* GaAl2P3 [R3]: DFT (PBEsol) frequency of the lowest Γ-point optical mode (negative values denote imaginary frequencies) 88.93 1/cm, average high-frequency dielectric constant 9.076, isotropically averaged refractive index n(λ → ∞) 3.013, extraordinary minus ordinary refractive index 0.061
* Ba2KO6At [R-3]: DFT (PBEsol) frequency of the lowest Γ-point optical mode (negative values denote imaginary frequencies) 55.07 1/cm, average high-frequency dielectric constant 3.865, isotropically averaged refractive index n(λ → ∞) 1.966, extraordinary minus ordinary refractive index 0.002
* Ga3Os [P42/mnm], -2.4% biaxial strain in the (001) plane: r2SCAN meta-GGA out-of-plane strain ε⊥ for the (001) orientation 2.449 %
* GePbSi2C3Sn [Cm]: DFT-LDA density of states N(E) averaged over approximately EF ± 0.2 eV 0.089 states/eV per atom
* Cd3Mg3Se2Te4 [P3m1], -1% biaxial strain in the (0001) plane: r2SCAN meta-GGA average volume per atom 32 Å³/atom
* InGaSb2 [P2/m]: HSE06 hybrid DFT (remark: doubtful: it includes the strain energy of another functional's geometry) heat of formation 0.1 eV per atom
* ZnCsP [P63/mmc]: SCAN orientationally averaged effective hole mass (harmonic average) 0.215 m_e
* MoNbHfN3 [P312]: BEEF-vdW average volume per atom 11 Å³/atom
* Al2HfO5 [C2/c]: DFT (PBEsol) static dielectric constant κ 18
* Pt9NiMn2 [P-3m1], +1.6% biaxial strain in the (0001) plane: HSE06 hybrid DFT density of states N(E) averaged over approximately EF ± 0.4 eV 0.585 states/eV per atom, spin polarization P close to the Fermi level -7.83 %, maximum local spin moment 4.389 μ_B
* Al3NP2 [P63mc]: BLYP (remark: doubtful: the gap is so narrow that the bands may be inverted) orientationally averaged effective hole mass (harmonic average) 0.414 m_e
* Ti4AuAg [Cmmm]: EAM (force field) (remark: doubtful: it relaxed to a cell whose proportions differ from the given one's by over 8%) average volume per atom 18 Å³/atom
* OsGaTl [I4mm], on the lattice of OsGaAl: r2SCAN meta-GGA nearest-neighbor distance averaged over all atoms 2.566 Å, average nearest-neighbor distance at the 10-coordinate Tl site 2.677 Å
* Mg2Ba2As2O [P63/mmc]: DFT (PBEsol) frequency of the lowest Γ-point optical mode (negative values denote imaginary frequencies) 44.39 1/cm, orientation-averaged phonon thermal conductivity at 300 K 3.464 W/(m·K), lattice thermal conductivity κ⊥ (normal to c) at 300 K 3.794 W/(m·K), c-axis lattice thermal conductivity at 300 K 2.804 W/(m·K), isotropic average of the lattice thermal conductivity tensor at 300 K in the absence of isotopic disorder 3.495 W/(m·K)
* CaSrNBr [P63mc]: DFT-LDA theoretical minimum direct band gap 2.162 eV
* AlMo2TiC2 [P63/mmc]: WC theoretical band gap 0.0 eV
* MoPt2-type Ni2V, -1.6% biaxial strain in the (001) plane: DFT (PBEsol) (remark: without LO-TO splitting) ω_max(Γ) 293 1/cm
* InCu5P [P4/mmm]: DFT-LDA density of states N(E) averaged over approximately EF ± 0.2 eV 0.282 states/eV per atom
* Mn2CaNAs [Cmcm]: DFT (PBEsol) frequency of the lowest Γ-point optical mode (negative values denote imaginary frequencies) 138.2 1/cm
* PdCaGeSi2 [I4mm]: AM05 density of states N(E) averaged over approximately EF ± 0.2 eV 0.297 states/eV per atom
* CaSr5O6 [C2/m]: r2SCAN meta-GGA heat of formation -3.0 eV per atom
* GaMg2NaO4 [I-42m]: optPBE-vdW (remark: doubtful) orientationally averaged effective hole mass (harmonic average) 6.980 m_e
* HgSnS2 [P3m1]: PET-OMAD-S (machine-learned potential) (remark: doubtful: it relaxed to a cell whose proportions differ from the given one's by over 8%) frequency of the lowest Γ-point optical mode (negative values denote imaginary frequencies) 15.91 1/cm
* InPt2Zn [Pmm2], -0.5% biaxial strain in the (010) plane: DFT (PBEsol) frequency of the lowest Γ-point optical mode (negative values denote imaginary frequencies) 42.24 1/cm